First-principles data

HSE06 on r²SCAN geometries gives an O atom (bonded to 1 In and 2 Ga; 2.64 Å from the defect) at interstitial H (charge -1; as H on metal; nearest metals In at 1.8 Å, In at 1.9 Å, Ga at 2.9 Å, Ga at 3.0 Å and Ga at 3.1 Å) in non-crystalline In–Ga–Zn oxide with [In]:[Ga]:[Zn] = 3:2:1 (remark: such values missed their lab check; a learned potential made the glass; usually not the lowest form at this charge; includes a lasting rearrangement of the glass) a ¹⁷O C_Q of 6.22 MHz.
HSE06 on r²SCAN geometries gives an O atom (bonded to 1 In and 2 Ga; 3.51 Å from the defect) at interstitial H (charge -1; as a hydroxyl; nearest metals Ga at 2.2 Å, Ga at 2.4 Å, In at 2.7 Å, In at 3.0 Å and Ga at 3.2 Å) in amorphous In-Ga mixed oxide with a molar In-to-Ga ratio of 1:5 (remark: such values missed their lab check; a learned potential made the glass; metals trap two of the electrons, and in HSE06 such forms are almost never as stable as charge +1; includes a lasting rearrangement of the glass) a ¹⁷O C_Q of 3.60 MHz.
LAK on r²SCAN geometries predicts that an O atom (bonded to 1 Ga and 3 Zn; 3.66 Å from the defect) at an O vacancy with one H 4.2 Å away (charge -1; as H on metal; the missing O was bonded to 2 In, 1 Ga and 1 Zn; the metals nearest to the vacant site are In at 1.6 Å, In at 2.0 Å, Zn at 2.2 Å, Ga at 3.3 Å and Ga at 3.4 Å) in InGaZnO4 in the amorphous phase (remark: such values missed their lab check; a learned potential made the glass; metals trap two of the electrons, and in HSE06 such forms are almost never as stable as charge +1) has a ¹⁷O C_Q of -3.48 MHz.
r2SCAN meta-GGA predicts that an O atom (bonded to 1 In and 2 Ga; 3.04 Å from the defect) at an O vacancy (charge 0; the missing O was bonded to 2 In and 2 Ga; nearest metals In at 2.0 Å, Ga at 2.0 Å, Ga at 2.4 Å, In at 2.9 Å and In at 3.4 Å) in amorphous In-Ga mixed oxide with a molar In-to-Ga ratio of 1:1 (remark: such values missed their lab check; a learned potential made the glass) has a ¹⁷O C_Q of 4.99 MHz and an electric field gradient asymmetry parameter of 0.24.
LAK on r²SCAN geometries predicts that an O atom (bonded to 1 In, 1 Ga and 2 Zn; 2.74 Å from the defect) at an O vacancy with one H 3.7 Å away (charge -1; as H on metal; the missing O was bonded to 2 Ga and 1 Zn; the metals nearest to the vacant site are Zn at 1.4 Å, In at 1.9 Å, Zn at 2.3 Å, Ga at 3.0 Å and Zn at 3.3 Å) in non-crystalline In–Ga–Zn oxide with [In]:[Ga]:[Zn] = 1:1:2 (remark: such values missed their lab check; a learned potential made the glass; metals trap two of the electrons, and in HSE06 such forms are almost never as stable as charge +1) has a ¹⁷O C_Q of 3.49 MHz.
HSE06 on r²SCAN geometries gives an O atom (bonded to 2 In and 1 Zn; 3.38 Å from the defect) at interstitial H (charge -1; as H on metal; nearest metals Ga at 1.7 Å, Zn at 1.9 Å, Zn at 2.6 Å, Ga at 3.1 Å and Ga at 3.3 Å) in amorphous In-Ga-Zn oxide (In:Ga:Zn = 1:4:1) (remark: such values missed their lab check; a learned potential made the glass; usually not the lowest form at this charge) a ¹⁷O C_Q of 5.94 MHz.
r²SCAN with semicore states predicts that an O atom (bonded to 2 In and 1 Ga at 1.85 to 2.16 Å) in amorphous In-Ga mixed oxide with a molar In-to-Ga ratio of 2:1 (defect-free, melt-quenched sample 6) (remark: such values missed their lab check; a learned potential made the glass) has a ¹⁷O C_Q of 4.70 MHz.
r2SCAN meta-GGA predicts that an O atom (bonded to 2 In and 2 Zn; 3.26 Å from the defect) at an O vacancy holding one H (charge +1; as H on metal; the missing O was bonded to 2 In, 1 Ga and 1 Zn; nearest metals Ga at 1.8 Å, Zn at 2.3 Å, In at 2.6 Å, In at 2.9 Å and In at 3.1 Å) in non-crystalline In–Ga–Zn oxide with [In]:[Ga]:[Zn] = 3:1:1 (remark: such values missed their lab check; a learned potential made the glass) has a ¹⁷O C_Q of 2.27 MHz and an electric field gradient asymmetry parameter of 0.21.
r2SCAN meta-GGA predicts that an O atom (bonded to 3 Ga; 3.52 Å from the defect) at an O vacancy holding one H (charge +1; as H on metal; the missing O was bonded to 1 In and 3 Ga; nearest metals Ga at 1.9 Å, Ga at 1.9 Å, Ga at 2.2 Å, In at 2.3 Å and Ga at 3.4 Å) in amorphous In-Ga oxide (In:Ga = 1:2) (remark: such values missed their lab check; a learned potential made the glass; the sign means little, as η is near 1) has a ¹⁷O C_Q of -3.35 MHz and an electric field gradient asymmetry parameter of 0.92.
LAK on r²SCAN geometries gives an O atom (bonded to 3 Ga; 3.67 Å from the defect) at interstitial H (charge -1; as a hydroxyl; nearest metals Ga at 2.5 Å, Ga at 2.5 Å, Ga at 2.5 Å, Zn at 2.6 Å and Ga at 3.2 Å) in amorphous Ga-Zn mixed oxide with a molar Ga-to-Zn ratio of 5:1 (remark: such values missed their lab check; a learned potential made the glass; metals trap two of the electrons) a ¹⁷O C_Q of 4.51 MHz.
r2SCAN meta-GGA predicts that an O atom (bonded to 3 In; to 4 In without the defect; 3.05 Å from the defect) at an O vacancy (charge +2; the missing O was bonded to 1 In and 2 Zn; nearest metals In at 2.2 Å, Zn at 2.3 Å, Zn at 2.5 Å, In at 3.2 Å and In at 3.7 Å) in amorphous In-Zn mixed oxide with a molar In-to-Zn ratio of 5:1 (remark: such values missed their lab check; a learned potential made the glass) has a ¹⁷O C_Q of -3.91 MHz and an electric field gradient asymmetry parameter of 0.88.
r²SCAN with semicore states gives an O atom (bonded to 2 In, 1 Ga and 1 Zn at 1.90 to 2.40 Å) in non-crystalline In–Ga–Zn oxide with [In]:[Ga]:[Zn] = 2:3:1 (defect-free, melt-quenched sample 8) (remark: such values missed their lab check; a learned potential made the glass) a ¹⁷O C_Q of 3.86 MHz.
r2SCAN meta-GGA gives an O atom (bonded to 3 In; 2.91 Å from the defect) at an O vacancy (charge +2; the missing O was bonded to 4 In; nearest metals In at 2.1 Å, In at 2.2 Å, In at 2.5 Å, In at 2.6 Å and Zn at 3.4 Å) in non-crystalline In–Ga–Zn oxide with [In]:[Ga]:[Zn] = 10:1:1 (remark: such values missed their lab check; a learned potential made the glass) a ¹⁷O C_Q of 3.29 MHz and an electric field gradient asymmetry parameter of 0.77.
r2SCAN meta-GGA predicts that an O atom (bonded to 4 Zn; 3.24 Å from the defect) at an O vacancy (charge +2; the missing O was bonded to 1 Ga and 3 Zn; nearest metals Zn at 2.2 Å, Zn at 2.4 Å, Zn at 2.8 Å, Ga at 2.9 Å and Ga at 3.1 Å) in amorphous Ga-Zn mixed oxide with a molar Ga-to-Zn ratio of 1:5 (remark: such values missed their lab check; a learned potential made the glass; includes a lasting rearrangement of the glass) has a ¹⁷O C_Q of 1.89 MHz and an electric field gradient asymmetry parameter of 0.20.
r²SCAN with semicore states predicts that an O atom (bonded to 1 In and 3 Zn at 1.94 to 2.06 Å) in amorphous In-Zn mixed oxide with a molar In-to-Zn ratio of 1:5 (defect-free, melt-quenched sample 4) (remark: such values missed their lab check; a learned potential made the glass) has a ¹⁷O C_Q of 1.48 MHz.
HSE06 on r²SCAN geometries gives an O atom (bonded to 3 In and 1 Zn; 3.04 Å from the defect) at interstitial H (charge -1; as a hydroxyl; nearest metals In at 2.5 Å, Zn at 2.5 Å, In at 2.6 Å, In at 2.7 Å and In at 3.0 Å) in amorphous In-Zn oxide (In:Zn = 2:1) (remark: such values missed their lab check; a learned potential made the glass; it may ionize in a larger cell; metals trap two of the electrons, and in HSE06 such forms are almost never as stable as charge +1) a ¹⁷O C_Q of 3.62 MHz.
r²SCAN with semicore states gives an O atom (bonded to 2 In, 1 Ga and 1 Zn at 1.83 to 2.42 Å) in non-crystalline In–Ga–Zn oxide with [In]:[Ga]:[Zn] = 2:1:3 (defect-free, melt-quenched sample 7) (remark: such values missed their lab check; a learned potential made the glass) a ¹⁷O C_Q of -2.57 MHz.
r²SCAN with semicore states predicts that an O atom (bonded to 4 Zn at 1.93 to 2.01 Å) in amorphous In-Zn mixed oxide with a molar In-to-Zn ratio of 1:3 (defect-free, melt-quenched sample 5) (remark: such values missed their lab check; a learned potential made the glass) has a ¹⁷O C_Q of -1.15 MHz.
HSE06 on r²SCAN geometries gives an O atom (bonded to 4 In; to 3 In without the defect; 3.67 Å from the defect) at an O vacancy (charge 0; the missing O was bonded to 3 In; nearest metals In at 1.9 Å, In at 2.0 Å, In at 2.3 Å, In at 2.5 Å and In at 3.4 Å) in In2O3 in the amorphous phase (remark: such values missed their lab check; a learned potential made the glass; it may ionize in a larger cell; includes a lasting rearrangement of the glass) a ¹⁷O C_Q of -1.94 MHz.
HSE06 on r²SCAN geometries predicts that an O atom (bonded to 2 In and 1 Ga; 3.48 Å from the defect) at interstitial H (charge +1; as a hydroxyl; nearest metals Ga at 2.3 Å, Ga at 2.6 Å, In at 2.7 Å, Zn at 3.2 Å and In at 3.2 Å) in amorphous In-Ga-Zn oxide (In:Ga:Zn = 4:1:1) (remark: such values missed their lab check; a learned potential made the glass) has a ¹⁷O C_Q of 6.05 MHz.
LAK on r²SCAN geometries predicts that an O atom (bonded to 1 In, 1 Ga and 2 Zn at 1.82 to 2.29 Å) in non-crystalline In–Ga–Zn oxide with [In]:[Ga]:[Zn] = 5:1:6 (defect-free, melt-quenched sample 5) (remark: such values missed their lab check; a learned potential made the glass) has a ¹⁷O C_Q of -2.76 MHz.
HSE06 on r²SCAN geometries predicts that an O atom (bonded to 1 Ga and 2 Zn; 2.96 Å from the defect) at an O vacancy with one H 2.2 Å away (charge -1; as H on metal; the missing O was bonded to 1 Ga and 3 Zn; the metals nearest to the vacant site are Zn at 1.5 Å, Zn at 1.9 Å, Zn at 2.1 Å, Ga at 2.3 Å and Ga at 3.4 Å) in amorphous Ga-Zn mixed oxide with a molar Ga-to-Zn ratio of 1:1 (remark: such values missed their lab check; a learned potential made the glass; the structure isn't a minimum in HSE06; metals trap two of the electrons) has a ¹⁷O C_Q of 5.03 MHz.
HSE06 on r²SCAN geometries gives an O atom (bonded to 1 Ga and 3 Zn; 3.65 Å from the defect) at interstitial H (charge -1; as a hydroxyl; nearest metals Zn at 2.4 Å, Zn at 2.4 Å, Ga at 2.6 Å, In at 2.7 Å and Ga at 3.0 Å) in non-crystalline In–Ga–Zn oxide with [In]:[Ga]:[Zn] = 1:3:6 (remark: such values missed their lab check; a learned potential made the glass; metals trap two of the electrons, and in HSE06 such forms are almost never as stable as charge +1; includes a lasting rearrangement of the glass) a ¹⁷O C_Q of 2.74 MHz.
HSE06 on r²SCAN geometries gives an O atom (bonded to 1 In, 2 Ga and 1 Zn; 3.53 Å from the defect) at an O vacancy (charge +2; the missing O was bonded to 2 Ga and 1 Zn; nearest metals Ga at 1.9 Å, Zn at 2.3 Å, Ga at 2.6 Å, Zn at 3.2 Å and Zn at 3.2 Å) in non-crystalline In–Ga–Zn oxide with [In]:[Ga]:[Zn] = 1:2:1 (remark: such values missed their lab check; a learned potential made the glass) a ¹⁷O C_Q of 3.84 MHz.
LAK on r²SCAN geometries gives an O atom (bonded to 2 In and 2 Zn; 2.82 Å from the defect) at interstitial H (charge -1; as H on metal; nearest metals In at 1.8 Å, Zn at 1.9 Å, Zn at 2.1 Å, In at 2.9 Å and In at 2.9 Å) in amorphous In-Zn oxide (In:Zn = 1:2) (remark: such values missed their lab check; a learned potential made the glass; usually not the lowest form at this charge) a ¹⁷O C_Q of 2.28 MHz.
HSE06 on r²SCAN geometries gives an O atom (bonded to 3 Zn; 3.50 Å from the defect) at an O vacancy with one H 2.9 Å away (charge -1; as H on metal; the missing O was bonded to 4 Zn; the metals nearest to the vacant site are Zn at 1.1 Å, Zn at 1.6 Å, Zn at 2.2 Å, Zn at 3.2 Å and Zn at 3.3 Å) in non-crystalline In–Ga–Zn oxide with [In]:[Ga]:[Zn] = 1:1:4 (remark: such values missed their lab check; a learned potential made the glass; metals trap two of the electrons, and in HSE06 such forms are almost never as stable as charge +1; includes a lasting rearrangement of the glass) a ¹⁷O C_Q of 4.36 MHz.